Computed values

Zr2TaTiSi8 in Cm by DFT (PBE) → mean bond length at the Ti site for 10-fold coordination 2.702 Å, mean bond length at the Ta site for 10-fold coordination 2.712 Å